{"formula": "LaSH", "sg": "P-6m2", "xc": "PBEsol", "formation energy per atom [eV per atom]": -1.64}
{"formula": "trigonal ordered AlP0.5As0.375Sb0.125", "sg": "P3m1, trigonal", "xc": "HSE06", "formation energy per atom [eV per atom]": -0.60}
{"formula": "tetragonal lithium barium orthosilicate", "sg": "I-42m, tetragonal", "xc": "RPA@r2SCAN", "formation energy per atom [eV per atom]": -2.87}
{"formula": "monoclinic In3AlNAs3", "sg": "Cm, monoclinic", "xc": "r²SCAN", "formation energy per atom [eV per atom]": -0.30}
{"formula": "tetragonal Ba2MgSe2I2", "sg": "I4/mmm, tetragonal", "xc": "PBEsol", "formation energy per atom [eV per atom]": -1.82}
{"formula": "tetragonal BaMn2BiAs", "sg": "I4mm, tetragonal", "xc": "PBEsol", "remark": "not the ground state", "formation energy per atom [eV per atom]": -0.29}
{"formula": "tetragonal Ru2Co2PtNi", "sg": "P4/mmm, tetragonal", "xc": "LDA", "remark": "doubtful: it includes the strain energy of another functional's geometry", "formation energy per atom [eV per atom]": 0.28}
{"formula": "HfTeF2", "sg": "R3m", "xc": "HSE06", "formation energy per atom [eV per atom]": -2.51}
{"formula": "monoclinic Na2SrBr4", "sg": "C2/m, monoclinic", "xc": "PET-OMAD-S (machine-learned potential)", "formation energy per atom [eV per atom]": -1.88}
{"formula": "cubic Dy4Pt4BiSb3", "sg": "P-43m, cubic", "xc": "PBEsol", "formation energy per atom [eV per atom]": -1.10}
{"formula": "V3FeO6", "sg": "R3", "xc": "BEEF-vdW", "formation energy per atom [eV per atom]": -2.05}
{"formula": "monoclinic HfSnGe2O8", "sg": "Cm, monoclinic", "xc": "SevenNet-0+D3(BJ) (machine-learned potential)", "formation energy per atom [eV per atom]": -2.15}